DFT results

rhombohedral Sc2SnSe (space group #166) was studied in optB88-vdW (remark: doubtful: it relaxed to a cell whose proportions differ from the given one's by over 8%), where its average volume per atom equals 23.2 Å3/atom. Within HISS, Pd2In3 (space group P-3m1) (+2% uniaxial strain along [11-20]) is found to have an average volume per atom of 20.0 Å3/atom. LaMnSbO6 (space group P312) was studied in DFT-LDA, where its average volume per atom equals 12.9 Å3/atom. Ni6SnSb (space group P-6m2) was studied in SevenNet-l3i5 (machine-learned potential), where its average volume per atom equals 12.9 Å3/atom. Within r2SCAN meta-GGA, orthorhombic ordered Mg0.6Zn0.4Se0.4Te0.6 (space group #44) is found to have an average volume per atom of 28.9 Å3/atom. Within HSE06 hybrid DFT, orthorhombic ReCrB2 (space group #38) is found to have an average volume per atom of 9.0 Å3/atom. Within PET-OMat-S (machine-learned potential), trigonal ordered Ge0.5SiSn0.5C (space group #156) is found to have an average volume per atom of 15.8 Å3/atom. tetragonal Rh2FeGa (space group #123) was studied in HSE06 hybrid DFT, where its average volume per atom equals 13.5 Å3/atom. ZnIn2Te4 (space group R3m) was studied in r²SCAN+D4, where its average volume per atom equals 32.9 Å3/atom. Within optB86b-vdW, hexagonal ordered ZrSb0.5P0.5 (space group #194) is found to have an average volume per atom of 21.1 Å3/atom. trigonal BaLaAu2Sn2 (space group #164) was studied in MACE-MPA-0 (machine-learned potential), where its average volume per atom equals 29.0 Å3/atom. tetragonal Mg2ZrAu4Ge (space group #123) was studied in rVV10, where its average volume per atom equals 19.4 Å3/atom.